Simulation summary

DFT (r2SCAN) predicts that C2H12N6O8S2Zn (I-42d) has a powder d of 0.67 pm/V, a largest d with pump and harmonic polarised alike of 0.92 pm/V and a Miller ratio of 0.270 pm/V.

DFT (r2SCAN) predicts that Cu3 S1 Ta1 Te3 (R3m) has a powder d of 22.7 pm/V, a largest d with pump and harmonic polarised alike of 32.9 pm/V and a Miller ratio of 0.062 pm/V.